vdW-DF2 predicts that 1,2,4-triazole adsorbed on Ru(0001), with a quarter layer of O in hcp hollows (2×2) (coverage 0.99 per nm², intact) has a shortest N(adsorbate)-Ru(surface) bond length of 2.25 Å.
rev-vdW-DF2 predicts that adsorbed NH3 on the Ru/Si-terminated (110) surface of CsCl-type RuSi has a shortest adsorbate-to-substrate N–Ru bond distance of 2.23 Å and a d(N–H) in the adsorbate of 1.02 Å.